Calculated properties

Q: What does r2SCAN on r2SCAN+rVV10 geometries give for a surface W atom (bonded to H and 10 W, and to Si of the adsorbate; 0.1 Å above the adsorbate-free surface's top heavy atom; one of 2 alike) beside the adsorbed product of the step SiH3(NiPr2) → SiH3* + NiPr2* on clean W(110) (coverage 0.88 per nm²) (remark: the product may have lower forms)?
A: The ground-state QTAIM charge of W is 0.13 e and the Q_Bader of W (final state, incl. core-hole charge) is -0.51 e.

Q: What does r²SCAN give for an excess W atom in non-crystalline HfAl2O5 (charge +4, mean over cells) (remark: a learned potential made the glass)?
A: The Bader charge on the tungsten (W) atom before migration is 2.35 e, the net spin moment at the start of migration is 0.0 Bohr magnetons, the closest-atom distance from W at the starting site for migration is 1.81 Å and the initial-state strain energy of the glass matrix for migration is 10.62 eV.

Task: estimate the r²SCAN result for the Nb–H complex (Nb_W–H_i) in 2H-tungsten diselenide (2H polytype, at the measured lattice, charge 0, atom: W with 1 H at 1.89 Å and 6 Se at 2.52 to 2.56 Å, 1.9 Å from the defect).
Answer: W Bader charge q (ground state) 1.17 e and change in W Bader charge relative to the perfect crystal 0.09 e